Computed values

ZnMgO2 (space group R3m), biaxial ε∥ = -1.2%, (0001) plane
functional: r²SCAN+D3(BJ)-ATM
E_strained − E_unstrained: 2.878 meV atom⁻¹
average in-plane stress (tensile positive): -3.299 GPa

GeSi2C2Sn (space group P3m1), +0.8% axial strain in the [11-20] direction
functional: SevenNet-0 (machine-learned potential)
E_strained − E_unstrained: 0.403 meV atom⁻¹
axial stress under uniaxial loading (tensile positive): 1.036 GPa